First-principles data

r2SCAN on HSE06 geometries predicts that Bi_Ga in β-Ga2O3 (space group C2/m) (charge +1, spin 1/2, on the Ga site with 6 O at a mean 2.00 Å, about Cs symmetry, nucleus: Ga with 6 O at 1.91 to 2.12 Å, 3.16 Å from the atom with the most spin, mean of 2 alike) (remark: the isotropic part lacks core polarization; in a test radical the isotropic part was over 25% off the all-electron value) has a ⁶⁹Ga isotropic hyperfine coupling of -9.06 MHz and an anisotropic part (A∥ − a_iso)/2 of the ⁶⁹Ga hyperfine interaction of 0.31 MHz.